First-principles data

| compound | system | functional | remark | +2/+1 CTL referenced to the VBM of amorphous InGaZnO$_{4}$ [eV] | +2/0 CTL referenced to the VBM of amorphous InGaZnO$_{4}$ [eV] |
|---|---|---|---|---|---|
| V_O near the a-Al$_{2}$O$_{3}$/a-InGaZnO$_{4}$ interface | 1.5 Å into the amorphous InGaZnO4 from interface 1, at a site bonded to 1 Ga + 2 In | r2SCAN | one site in one model; one charge is only metastable; the glass itself may hold the carrier; a nearby site is lower; a lower state of another sort isn't counted; the carrier is trapped on other atoms nearby; a lower structure may be missing; the same calculation in HSE06 missed its lab check | 1.81 | 1.73 |
| an O vacancy near the interface of amorphous SiO2 on amorphous InGaZnO4 | 3.2 Å into the amorphous SiO2 from interface 1, at a site bonded to 2 Si | HISS | one site in one model; one charge is only metastable; includes a wider rearrangement of the stack; not converged with the cell's size; the same calculation in HSE06 missed its lab check | 5.60 | 3.60 |